Within DFT (PBE), Mn3Fe2RuAs3 (Amm2) (remark: doubtful: the cell and its end members may not have kept one structure) is found to have an energy relative to the composition-weighted average of MnFeAs and MnRuAs in their P-62m forms of 3.765 meV per atom.